Relaxed structures from a DFT study of P on In's site next to P on In's site in InP (F-43m)

They can include metastable forms, forms that only their symmetry keeps from distorting, and reference structures, such as a clean host or a free molecule. Many lattices were held, and may come from another functional. Learned potentials proposed many of the starting structures, and made any amorphous part.

A supercell with the defect (30 In and 34 P atoms, charge -2), relaxed in r2SCAN:
64
Lattice="0 0 11.8134 0 11.8135 0 -11.8135 0 0" pbc="T T T"
P -0.959 0.435 0.622
P -10.759 11.496 0.61
P -1.46 4.401 1.427
P -10.374 7.424 1.403
P -1.842 10.354 1.401
P -9.919 1.537 1.497
P -4.496 1.504 1.497
P -7.368 4.505 1.498
P -4.409 7.361 1.482
P -7.335 10.291 1.49
In -0.01 2.811 2.814
In -11.807 9.029 2.804
In -8.942 5.948 2.937
In -5.922 3.004 2.986
In -2.892 5.904 2.953
In -5.885 8.823 2.981
In -3.139 0.004 3.069
In -8.666 11.781 3.098
P -1.459 1.408 4.408
P -10.392 4.375 4.357
P -4.382 4.436 4.446
P -7.412 7.372 4.428
P -1.422 7.44 4.368
P -10.334 10.377 4.421
P -7.293 1.517 4.557
P -4.475 10.27 4.557
In -2.894 2.931 5.902
In -8.906 2.982 5.911
In -5.903 5.915 5.898
In -11.737 5.955 5.926
In -8.976 8.776 5.934
In -2.817 8.892 5.994
In -0.093 11.704 5.997
In -5.896 11.789 6.037
P -4.324 1.441 7.426
P -10.365 1.457 7.382
P -7.389 4.435 7.372
P -1.444 4.394 7.419
P -4.402 7.368 7.367
P -7.477 10.319 7.399
P -10.516 7.529 7.483
P -1.237 10.088 7.577
In -8.97 5.974 8.718
In -5.846 2.972 8.794
In -5.949 8.825 8.803
In -2.867 11.592 8.771
In -8.889 0.03 8.914
In -11.79 2.888 8.942
In -2.86 5.975 8.902
P -1.328 7.552 10.134
P -7.299 1.504 10.282
P -10.345 4.464 10.328
P -4.44 4.481 10.298
P -7.424 7.351 10.284
P -4.49 10.299 10.29
P -1.584 1.315 10.467
P -10.393 10.548 10.509
In -3.002 8.687 11.613
In -8.711 3.082 11.692
In -0.115 5.998 11.71
In -8.864 8.893 11.731
In -3.04 2.99 11.8
In -5.912 5.95 11.799
In -5.908 11.796 11.807

A supercell with the defect (30 In and 34 P atoms, charge -2), relaxed in HSE06:
64
Lattice="0 0 11.8134 0 11.8135 0 -11.8135 0 0" pbc="T T T"
P -0.958 0.437 0.614
P -10.76 11.498 0.615
P -1.461 4.401 1.428
P -10.372 7.424 1.405
P -1.835 10.36 1.4
P -9.926 1.536 1.499
P -4.491 1.502 1.497
P -7.366 4.504 1.499
P -4.412 7.362 1.483
P -7.338 10.295 1.491
In -0.013 2.814 2.817
In -11.805 9.028 2.806
In -8.938 5.947 2.939
In -5.919 3.001 2.986
In -2.893 5.905 2.952
In -5.888 8.824 2.978
In -3.132 0.004 3.067
In -8.671 11.782 3.096
P -1.46 1.412 4.408
P -10.389 4.374 4.356
P -4.383 4.437 4.445
P -7.41 7.373 4.427
P -1.423 7.44 4.367
P -10.335 10.377 4.422
P -4.477 10.273 4.549
P -7.295 1.515 4.552
In -2.897 2.931 5.903
In -8.905 2.98 5.911
In -5.902 5.915 5.898
In -11.738 5.952 5.924
In -8.974 8.775 5.934
In -2.823 8.894 5.988
In -0.092 11.709 5.995
In -5.897 11.788 6.031
P -4.332 1.443 7.423
P -10.362 1.457 7.385
P -7.387 4.433 7.372
P -1.445 4.393 7.418
P -4.403 7.369 7.367
P -7.475 10.32 7.398
P -10.508 7.517 7.475
P -1.251 10.1 7.565
In -8.964 5.97 8.722
In -5.848 2.972 8.799
In -5.948 8.826 8.804
In -2.876 11.595 8.77
In -8.881 0.033 8.918
In -11.786 2.891 8.939
In -2.864 5.97 8.903
P -1.338 7.542 10.141
P -7.297 1.506 10.288
P -10.342 4.462 10.33
P -4.44 4.476 10.301
P -7.423 7.354 10.287
P -4.49 10.299 10.291
P -1.587 1.317 10.462
P -10.38 10.552 10.514
In -3.003 8.689 11.617
In -8.71 3.079 11.698
In -0.112 5.995 11.713
In -8.864 8.894 11.736
In -3.037 2.988 11.802
In -5.911 5.949 11.797
In -5.905 11.795 11.81

A supercell with the defect (30 In and 34 P atoms, charge -2), relaxed in PBEsol:
64
Lattice="0 0 11.8134 0 11.8135 0 -11.8135 0 0" pbc="T T T"
P -0.957 0.452 0.645
P -10.754 11.478 0.632
P -1.464 4.407 1.416
P -10.377 7.424 1.393
P -1.838 10.35 1.4
P -9.923 1.543 1.5
P -4.485 1.501 1.497
P -7.367 4.504 1.498
P -4.412 7.366 1.478
P -7.346 10.299 1.488
In -0.022 2.81 2.808
In -11.804 9.03 2.802
In -8.946 5.948 2.932
In -2.896 5.905 2.949
In -5.916 3.002 2.985
In -5.89 8.829 2.98
In -8.671 11.788 3.104
In -3.135 11.809 3.072
P -1.454 1.396 4.415
P -10.397 4.373 4.353
P -4.379 4.434 4.446
P -7.414 7.371 4.426
P -1.422 7.44 4.365
P -10.334 10.375 4.426
P -7.288 1.518 4.56
P -4.469 10.261 4.564
In -2.892 2.924 5.902
In -8.908 2.982 5.908
In -5.903 5.914 5.894
In -11.736 5.954 5.923
In -8.974 8.773 5.935
In -2.81 8.883 6.002
In -0.097 11.684 6.011
In -5.891 11.784 6.039
P -4.316 1.433 7.431
P -10.365 1.45 7.379
P -7.395 4.44 7.37
P -1.443 4.395 7.416
P -4.404 7.366 7.368
P -7.478 10.319 7.401
P -10.544 7.553 7.489
P -1.21 10.043 7.611
In -8.977 5.985 8.709
In -5.848 2.973 8.787
In -5.946 8.829 8.805
In -2.854 11.582 8.774
In -8.887 0.031 8.921
In -11.782 2.89 8.938
In -2.863 5.97 8.901
P -1.323 7.578 10.098
P -7.298 1.507 10.282
P -10.345 4.476 10.323
P -4.441 4.48 10.296
P -7.43 7.357 10.28
P -4.489 10.305 10.293
P -1.568 1.312 10.465
P -10.417 10.55 10.501
In -3.002 8.684 11.607
In -8.713 3.086 11.69
In -0.126 6.009 11.694
In -8.87 8.901 11.727
In -3.036 2.985 11.791
In -5.916 5.952 11.795
In -5.909 11.802 11.812

A supercell with the defect (30 In and 34 P atoms, charge -2), relaxed in RPBE:
64
Lattice="0 0 11.8134 0 11.8135 0 -11.8135 0 0" pbc="T T T"
In -5.91 11.798 0
P -10.758 11.471 0.624
P -0.961 0.454 0.651
P -1.461 4.407 1.413
P -10.379 7.426 1.391
P -1.853 10.356 1.398
P -9.912 1.536 1.485
P -4.49 1.505 1.498
P -7.372 4.508 1.503
P -4.399 7.365 1.478
P -7.35 10.287 1.48
In -0.018 2.795 2.796
In -11.805 9.047 2.785
In -8.958 5.95 2.938
In -5.919 3.007 2.987
In -2.886 5.903 2.955
In -5.887 8.824 2.978
In -3.149 -0.001 3.084
In -8.659 11.786 3.106
P -1.449 1.39 4.419
P -10.411 4.373 4.354
P -4.375 4.434 4.45
P -7.42 7.37 4.43
P -1.408 7.445 4.358
P -10.336 10.381 4.422
P -7.282 1.52 4.569
P -4.469 10.252 4.577
In -2.88 2.928 5.903
In -8.917 2.983 5.906
In -5.903 5.913 5.896
In -11.735 5.966 5.934
In -8.989 8.771 5.937
In -2.788 8.882 6.007
In -0.101 11.674 6.022
In -5.887 11.785 6.053
P -4.296 1.428 7.437
P -10.371 1.452 7.38
P -7.401 4.44 7.371
P -1.436 4.396 7.425
P -4.399 7.368 7.364
P -7.488 10.317 7.401
P -10.569 7.584 7.516
P -1.172 10.011 7.638
In -8.994 5.991 8.699
In -5.838 2.974 8.782
In -5.951 8.825 8.799
In -2.837 11.556 8.77
In -8.902 0.024 8.925
In -2.846 5.988 8.903
In -11.791 2.879 8.953
P -1.287 7.608 10.077
P -7.294 1.503 10.275
P -10.351 4.478 10.324
P -4.437 4.494 10.292
P -7.434 7.35 10.274
P -4.493 10.301 10.29
P -1.569 1.3 10.469
P -10.464 10.539 10.48
In -2.993 8.677 11.589
In -8.706 3.094 11.676
In -0.132 6.019 11.691
In -8.887 8.902 11.701
In -3.04 2.988 11.786
In -5.918 5.957 11.8
